| Compound | Space group | System | Method | Remark | Result |
|---|---|---|---|---|---|
| V4Pt5Au | P4/mmm | (110) surface, 7.6 Å film | WC | doubtful: it includes the strain energy of another functional's geometry | surface energy γ 2.85 J/m2 |
| Nb3Ir | Pm-3n, No. 223 | Ir-site Sn (Sn_{Ir}), on 1 of 8 sublattice sites | HSE06 hybrid DFT | - | substitution energy E_sub 1.90 eV |
| Na2AgTl3S6 | C2/m | - | PBEsol+D3(BJ) | - | calculated Eg 0.16 eV |
| SnPd15Te16 | P-3m1, No. 164 | - | r2SCAN meta-GGA | - | electronic DOS in a window of about ±0.4 eV centered on the Fermi energy 0.517 states/eV per atom |
| Ti4MnSe8 | I-4m2, No. 119 | neutral interstitial H atom (H_{i}), supercell size: 26 atoms | PBEsol+DMFT | - | maximum long-time d-shell magnetic moment in the paramagnetic phase 4.362 μB; largest unscreened (instantaneous) d-shell local moment 4.421 μB |
| Ba4Mg2AsO5 | C2, No. 5 | close dopant pair | DFT (PBEsol) | doubtful | total spin magnetic moment of the cell 0.500 μB; largest atomic spin magnetic moment 0.146 μB; pair binding energy (negative = bound) -3.462 eV |
| boron monoselenide | R3m, No. 160 | 2D sheet, 2-layer slab | HISS | - | calculated min. direct gap 4.485 eV |
| ordered Ba0.5Sr0.5ZnSi0.5Sn0.5 | P3m1, No. 156 | (11-20) face, 6.7 Å slab | MACE-MPA-0 (machine-learned potential) | - | surface energy γ 0.70 J/m2 |
| Y4IrIn | F-43m | - | DFT (PBEsol) | - | electronic DOS in a window of about ±0.4 eV centered on the Fermi energy 0.832 states/eV per atom |
| Ti2RhC | R-3m, No. 166 | (11-20) face, 8.9 Å slab | HSE06 hybrid DFT | - | electronic DOS in a window of about ±0.2 eV centered on the Fermi energy 0.362 states/eV per atom |
| ordered Ga0.5Al0.5As0.25Sb0.75 | C2, No. 5 | As-site Te (Te_{As}), on 1 of 4 sublattice sites | r2SCAN meta-GGA | - | unit cell dimension a 13.50 angstrom; unit-cell parameter b 6.104 angstrom; unit-cell edge length c 6.098 angstrom; average distance from the impurity site to the 4 nearest atoms 2.739 angstrom; atomic volume change ΔΩ/Ω0 2.598 % |
| trivanadium tetrasulfide | P63/m, No. 176 | - | r2SCAN+D3(BJ)-ATM | - | electronic DOS in a window of about ±0.4 eV centered on the Fermi energy 0.506 states/eV per atom |